Compound; Space group; Case; Theory; Remark; Result
Mg6S5Se; P-3m1; -; r2SCAN; -; "mass per unit volume 2.949 g/cm^3; average distance from each atom to its closest neighbor 2.619 Å; length of lattice vector a 3.711 Å; c-axis lattice parameter 18.18 Å; average Mg-site bond length (6 nearest neighbors) 2.625 Å"
CdSiF6; R-3; -1% biaxial strain in the (10-10) plane; HSE06; -; volume 13.2 Å³/atom
CaAg2SiS4; I-42m; -; vdW-DF-C09; doubtful: it relaxed to a cell whose proportions differ from the given one's by over 8%; conduction-band effective mass 0.25 m₀
MgS2; Pa-3; -; HSE03; -; computed E_gap 3.31 eV
Sn2Bi2TeS4; Cm; -; r2SCAN; -; computed E_gap 0.38 eV
Fr2Na3Cl5; C2/m; -; HSE06; -; lowest zone-centre optic mode frequency (negative when imaginary) 35.52 cm-1
SiGe13; I-4m2; -; PET-OMat-S (machine-learned potential); -; "isotropic shear modulus μ (Hill approximation) 43.55 GPa; Hill-averaged Young's modulus 104.3 GPa; elastic stiffness coefficient c11 122.1 GPa; elastic stiffness coefficient c12 14.25 GPa; elastic stiffness coefficient c13 36.49 GPa; elastic stiffness coefficient c33 99.03 GPa"
Mg2Cd3Te5; I-4m2; -; r2SCAN; -; bulk modulus B_0 39 GPa
BaSrAuZn; R3m; -; HSE06; -; volume 38.2 Å³/atom
Sc4AlN5; Immm; -; OFR2; -; directionally averaged hole effective mass (harmonic mean) 0.374 m₀
AlGaB2Sb3As; Pm; -; PBEsol; -; bulk modulus B_0 75 GPa
Na2BrCl; Cmmm; -; HSE06; doubtful: the cell and its end members may not have kept one structure; ΔE_mix vs. P42/mnm NaBr and P42/mnm NaCl 1.358 meV atom⁻¹